Calculated properties

When rhombohedral FeHf₂LiO₆ (space group R3) (on the lattice of LiFeTi2O6) is calculated with PBEsol+SOC, the magnetic moment per atom is 0.10 μB/atom.

When TlTaF6 (space group R-3m) is calculated with hybrid DFT (HSE06), the computed direct gap Eg,dir is 6.326 eV.

When MgCuP (space group P-62m) is calculated with PET-OMAD-S (machine-learned potential), the softest optical mode frequency at q = 0 (negative if unstable) is 83.73 cm^-1.

We ran hybrid DFT (HSE06) on Y2Ga2Se (space group C2/m) and found that its electronic density of states near the Fermi level (within about 0.4 eV) is 0.198 states/eV per atom.

When A15 Mo3Al (space group Pm-3n) is calculated with HISS, the electronic density of states near the Fermi level (within about 0.2 eV) is 0.354 states/eV per atom.

When hexagonal BeNaSb (space group P6̄m2) is calculated with DFT (r2SCAN), the computed band gap Eg is 0.37 eV.

When tetragonal Al₅Rh₃Ru₂ (space group P4/mmm) is calculated with DFT (PBEsol) (remark: without LO-TO splitting), the top zone-centre optical mode is 397 cm^-1.

We ran MACE-MPA-0 (machine-learned potential) on orthorhombic AlInNSb (space group P222₁) and found that its formation enthalpy is -0.17 eV/atom.